rev-vdW-DF2 gives hcp cobalt metal (P63/mmc, No. 194) a highest phonon wavenumber, LO-TO splitting not included of 296 cm⁻¹, a phonon zero-point energy of 0.039 eV per atom and a S_vib at 298 K per mole of formula units of 27.0 J/(mol K).
transition-state theory on HSE06-D3(BJ)//r2SCAN+rVV10 predicts that the reaction F* + RuO4 → RuO4F* (bound by one of its O in the place of that F) on SiO2 (amorphous, 4.1 surface F per nm²) (in-plane cell area 1.45 nm², pressure of the gas 10 Pa) (remark: r2SCAN+rVV10 missed its lab check on sticking probabilities; one patch of a glass that a learned potential made; the saddle may be that of another motion; the slab has a lower form; with estimated vibrations) has a decadic logarithm of the rate coefficient in s⁻¹ for reaction out of the adsorbed state at 250 °C of -5.6.
r2SCAN+rVV10 predicts that the etch step (*N)2(*NH)Si(OH) + HCOOH(g) → (*N)2Si(OCHO)(OH)···*NH2 (HCOOH adding across the Si-N back bond (to *NH)) on β-phase Si3N4(0001) with mixed surface termination, 6.0 NH2 plus 6.0 NH per nm² (cell area 1.50 nm²) has a ZPE correction to the adsorption energy before reaction of 0.03 eV.
ωB97M-V//PBE0-D3(BJ) predicts that the gas-phase reaction Te(NMe2)2 → TeH(NMe2) + MeN=CH2 (remark: not checked against measurements) has a ΔH‡ (298 K), one step of 209.0 kJ/mol, an activation Gibbs energy ΔG‡ at 298 K and 1 bar for a single step of 206 kJ/mol, an activation Gibbs energy ΔG‡ at 500 K and 1 bar for a single step of 203 kJ/mol and an activation Gibbs energy ΔG‡ at 700 K and 1 bar for a single step of 200 kJ/mol.
HSE06 on r2SCAN geometries predicts that an O atom (bonded to 2 In and 1 Zn; 3.30 Å from the defect) at an O vacancy holding one H (charge -1; as H on metal; the missing O was bonded to 3 In and 1 Ga; nearest metals Ga at 2.0 Å, In at 2.2 Å, In at 2.3 Å, In at 2.7 Å and In at 3.0 Å) in amorphous InGaZnO4 of low density (5.53 g/cm³) (remark: such values missed their lab check; a learned potential made the glass; metals trap two of the electrons, and in HSE06 such forms are almost never as stable as charge +1) has a ¹⁷O quadrupolar coupling constant C_Q of 4.67 MHz.
DD-RSH-CAM gives tungsten in an interstitial position (W_i) in hafnon (hafnium orthosilicate) (remark: a lower state may be missing; spin-orbit coupling matters here, and is left out; less sure for a partly filled d or f shell; a charge may not be stable; this method missed its lab check) a (1+/0) donor level above the valence band of 6.47 eV, a (1+/0) donor level below the conduction band of 2.39 eV, a (0/1-) acceptor level above the valence band of 6.58 eV, a (0/1-) acceptor level below the conduction band of 2.29 eV, a (1-/2-) double acceptor level above the valence band of 6.73 eV and a (1-/2-) double acceptor level below the conduction band of 2.13 eV.
RPBE//r2SCAN+rVV10 gives the reaction SiHCl(g) → SiHCl* (addition to dangling bonds; the Si atom bridges the two sites) at two neighbouring atoms of a step's edge (bare C and bare C) on 4H-SiC(0001) with bilayer-height steps and H termination away from the reaction site (surface supercell of 2.62 nm²) (remark: not checked against measurements) a reaction energy relative to the separated reactants of -2.82 eV.
r2SCAN gives Be-substituted wurtzite Al0.75Sc0.25N, 18.8% on cation sites, with 6.25% of N sites vacant to compensate (zero stress, single Al27Sc12Be9N45 SQS, homogeneous polarization switching via the nonpolar h-BN-like phase) (remark: the same calculation in r2SCAN+rVV10 missed its lab check; real films switch at far lower fields) a theoretical intrinsic coercivity from the steepest slope of the polarization-reversal path, forward of 14.5 MV/cm and a backward-switching intrinsic Ec, from the steepest gradient of the energy–polarization path of 15.6 MV/cm.
LAK on r2SCAN geometries gives an O atom (bonded to 3 In and 1 Ga at 1.94 to 2.49 Å) in amorphous multicomponent oxide with In, Ga and Zn cations in a mole ratio of 2:1:2 (defect-free quenched configuration #2) (remark: such values missed their lab check; a learned potential made the glass) a ¹⁷O quadrupolar coupling constant C_Q of 2.62 MHz.
TASK on r2SCAN geometries predicts that the F-43m GaAs host with oxygen incorporated at 3.12% of the arsenic lattice positions (6.9×10²⁰ cm⁻³) (neutral dopants in a periodic supercell, undoped r2SCAN lattice parameters, without SOC) (remark: not checked against measurements; its carriers are neither clearly free nor bound) has a calculated center of gravity of the in-gap impurity band relative to the valence-band maximum of 1.25 eV, a calculated low-energy edge of the impurity band in the forbidden gap, measured from the VB top of 0.55 eV, a calculated upper edge of the in-gap impurity band relative to the VBM of 1.41 eV, a proportion of in-gap impurity band states occupied by electrons of 50 %, a dopant (O) contribution to the in-gap defect band of 8 % and a contribution of the atoms neighboring O to the in-gap impurity band of 35 %.
B2GP-PLYP-D3(BJ)//ωB97X-D3(BJ) gives the gas-phase dissociative electron attachment e⁻ + Pd(allyl) → Pd⁻ + allyl (remark: not checked against measurements) a minimum energy thermochemically required for the reaction at 0 K of 1.32 eV.
r2SCAN gives an O atom (bonded to 4 In; 3.83 Å from the defect) at an O vacancy holding two H (charge +2; as one H on metal and a hydroxyl; the missing O was bonded to 4 In; nearest metals In at 2.1 Å, In at 2.5 Å, In at 2.8 Å, In at 2.9 Å and In at 3.5 Å) in In2O3 (amorphous) (remark: such values missed their lab check; a learned potential made the glass) a ¹⁷O quadrupolar coupling constant C_Q of -1.71 MHz and a ηQ of 0.88.
r2SCAN predicts that a sulfur dopant on an oxygen site (S_O) in monoclinic hafnium dioxide (charge 0, on the O site with 3 Hf at 2.04 to 2.14 Å, atom: O with 3 Hf at 2.03 to 2.25 Å, 2.8 Å from the defect) has a ground-state Bader charge of O of -1.29 e and a Δq_Bader(O) relative to the pristine bulk of 0.00 e.
HSE06 predicts that Si on S's site in zinc-blende CdS (F-43m) (with the pure elements as reservoirs) (remark: not checked against measurements) has a formation energy ΔEf with the Fermi level at the center of the bandgap of 4.10 eV, a defect charge state q (EF at midgap) of 2 e, a defect formation energy at the valence band maximum (q = +4) of 0.17 eV, a defect formation energy at the valence band maximum (q = +2) of 2.00 eV, a defect formation energy at the valence band maximum (q = 0) of 4.52 eV and a defect formation energy at the valence band maximum (q = -1) of 6.18 eV.
transition-state theory on rev-vdW-DF2 on r2SCAN+rVV10 geometries predicts that one HCl molecule in CH2-bridged OSG (SiCOH) with CH2 at 25% of the bridging sites (modeled as Si32C16O48H32) (remark: not checked against measurements; the glass is a bond-switching model; may hold only below about 10^4 Pa; uncertain by an order of magnitude or more; a real film may be far more permeable; in some cells the top is approximate, as no saddle converged, or what the saddle joins is unconfirmed, or the barrier is only a lower bound for its path, or a lower path may be missing) has a log10 P (P in mol m⁻¹ s⁻¹ Pa⁻¹, dilute gas, 25 °C, median of 5 cells) of -29.3.
r2SCAN + T-matrix and Boltzmann transport gives a substitutional selenium impurity (Se_C) in diamond (carbon) (defect charge +2, concentration 1e20 cm⁻³, carrier-phonon scattering not included) (remark: this method missed its lab check on dopants that give free carriers) an average phonon-defect relaxation rate 1/τ at 4 THz, force-constant change only of 0.055 ns⁻¹, an average phonon-defect relaxation rate 1/τ at 6 THz, force-constant change only of 0.30 ns⁻¹, an average phonon-defect relaxation rate 1/τ at 8 THz, force-constant change only of 1.1 ns⁻¹, an average phonon-defect relaxation rate 1/τ at 12 THz, force-constant change only of 7.2 ns⁻¹, an average phonon-defect relaxation rate 1/τ at 16 THz, force-constant change only of 48 ns⁻¹ and an average phonon-defect relaxation rate 1/τ at 24 THz, force-constant change only of 60 ns⁻¹.